Computed values

## MnFe2Al (I4/mmm), Zn substituting for Al, 1 in 8
optPBE-vdW results
remark: doubtful
net spin magnetic moment per cell: 0.332 Bohr magnetons
largest single-site spin moment (m_max): 2.128 Bohr magnetons

## tetragonal K2MgCl2I2 (I4/mmm, tetragonal), neutral magnesium-site vacancy (V_Mg), 35-atom host supercell
LDA results
net spin magnetic moment per cell: 1.96 Bohr magnetons
largest single-site spin moment (m_max): 0.391 Bohr magnetons

## CrSbSe3 (Pnma), Ni substituting for Cr, 1 in 8
PBEsol results
net spin magnetic moment per cell: 19.99 Bohr magnetons
largest single-site spin moment (m_max): 2.851 Bohr magnetons

## orthorhombic In7GaP2As6 (Pmm2, orthorhombic), neutral arsenic-site vacancy (V_As) (site 3 of 4), 32-atom host supercell
HSE06 results
remark: doubtful
net spin magnetic moment per cell: 0.000 Bohr magnetons
largest single-site spin moment (m_max): 0.000 Bohr magnetons

## tetragonal K2Na2SSe (P4mm, tetragonal), neutral potassium-site vacancy (V_K) (13-fold site), 24-atom host supercell
r2SCAN+D4 results
net spin magnetic moment per cell: 1 Bohr magnetons
largest single-site spin moment (m_max): 0.159 Bohr magnetons

## trigonal In3Al3P4As2 (P3m1, trigonal), neutral phosphorus-site vacancy (V_P) (site 3 of 4), 36-atom host supercell
r²SCAN results
remark: doubtful
net spin magnetic moment per cell: 1 Bohr magnetons

## triclinic TiAgF6 (P-1, triclinic), neutral silver-site vacancy (V_Ag), 32-atom host supercell
r2SCAN+D3(BJ)-ATM results
net spin magnetic moment per cell: 1 Bohr magnetons
largest single-site spin moment (m_max): 0.318 Bohr magnetons

## tetragonal TiIrRhIn (I-4m2, tetragonal), substitutional molybdenum impurity at the titanium site (Mo_Ti), substitution level 1/8
r²SCAN results
remark: doubtful
net spin magnetic moment per cell: 1.334 Bohr magnetons

## trigonal Ba3TiFe2O9 (P-3m1, trigonal), neutral lithium interstitial (Li_i), 30-atom host supercell
PBE0 results
net spin magnetic moment per cell: 17 Bohr magnetons
largest single-site spin moment (m_max): 3.539 Bohr magnetons

## tetragonal Cu2ZnSnS4 (I-42m, tetragonal), substitutional chromium impurity at the copper site (Cr_Cu), substitution level 1/8
r²SCAN results
net spin magnetic moment per cell: 4.926 Bohr magnetons
largest single-site spin moment (m_max): 3.763 Bohr magnetons

## orthorhombic Sr2SnO4 (Cmce, orthorhombic), substitutional iridium impurity at the tin site (Ir_Sn), substitution level 1/4
rev-vdW-DF2 results
net spin magnetic moment per cell: 1 Bohr magnetons
largest single-site spin moment (m_max): 0.603 Bohr magnetons

## monoclinic Sc2GaAlN4 (Pm, monoclinic), neutral scandium-site vacancy (V_Sc) (site 1 of 2), 32-atom host supercell
PBEsol results
remark: doubtful: the run may have ended in a false, metastable or unconverged electronic or spin state
net spin magnetic moment per cell: 1 Bohr magnetons
largest single-site spin moment (m_max): 0.583 Bohr magnetons

## rhombohedral Mn3WO6 (R-3, rhombohedral), neutral manganese antisite on the tungsten site (Mn_W) (site 1 of 2), 40-atom host supercell
PBEsol results
remark: not the ground state
net spin magnetic moment per cell: 61 Bohr magnetons
largest single-site spin moment (m_max): 4.021 Bohr magnetons

## rhombohedral YCd2BiO6 (R3, rhombohedral), neutral cadmium-site vacancy (V_Cd) (site 2 of 2), 30-atom host supercell
r²SCAN results
net spin magnetic moment per cell: 2 Bohr magnetons
largest single-site spin moment (m_max): 0.551 Bohr magnetons

## trigonal Ho2CN2O2 (P-3m1, trigonal), substitutional lutetium impurity at the holmium site (Lu_Ho), substitution level 1/8
r2SCAN0 results
net spin magnetic moment per cell: 28 Bohr magnetons
largest single-site spin moment (m_max): 3.963 Bohr magnetons

## α-PbO2-type SnO2, substitutional ruthenium impurity at the tin site (Ru_Sn), substitution level 1/8
r²SCAN results
net spin magnetic moment per cell: 2 Bohr magnetons

## cubic CsMnCl3, substitutional iron impurity at the manganese site (Fe_Mn), substitution level 1/8
PBEsol results
net spin magnetic moment per cell: 1 Bohr magnetons
largest single-site spin moment (m_max): 4.330 Bohr magnetons

## tetragonal ZnTa2O6 (P4_2/mnm, tetragonal), substitutional tellurium impurity at the tantalum site (Te_Ta), substitution level 1/8
r²SCAN results
remark: doubtful
net spin magnetic moment per cell: 0.334 Bohr magnetons
largest single-site spin moment (m_max): 0.069 Bohr magnetons

## Ga2Al4AsSb5 (P3m1), neutral Al vacancy (site 2 of 4), 36-atom cell
TASK results
remark: doubtful
net spin magnetic moment per cell: 1.006 Bohr magnetons

## Al2SiO5 (Pnnm), Sb substituting for Si, 1 in 4
PBEsol results
net spin magnetic moment per cell: 1 Bohr magnetons

## ilmenite NiTiO3, substitutional gallium impurity at the titanium site (Ga_Ti), substitution level 1/8
r²SCAN results
remark: not the ground state
net spin magnetic moment per cell: 15 Bohr magnetons
largest single-site spin moment (m_max): 1.638 Bohr magnetons

## trigonal ScAl5N6 (P31m, trigonal), neutral aluminum-site vacancy (V_Al) (site 2 of 2), 36-atom host supercell
r²SCAN results
net spin magnetic moment per cell: 3 Bohr magnetons
largest single-site spin moment (m_max): 0.582 Bohr magnetons

## cubic CaSiO3 perovskite (Pm-3m, cubic), substitutional tungsten impurity at the calcium site (W_Ca), substitution level 1/8
PBEsol results
net spin magnetic moment per cell: 4 Bohr magnetons
largest single-site spin moment (m_max): 2.841 Bohr magnetons

## trigonal In3Ga3P2As4 (P3m1, trigonal), neutral indium-site vacancy (V_In) (next to 1 As and 3 P), 48-atom host supercell
r2SCAN+D3(BJ)-ATM results
remark: doubtful: the moment doesn't fit the electron count, so bands are partly filled on this k-mesh
net spin magnetic moment per cell: 1.22 Bohr magnetons
largest single-site spin moment (m_max): 0.375 Bohr magnetons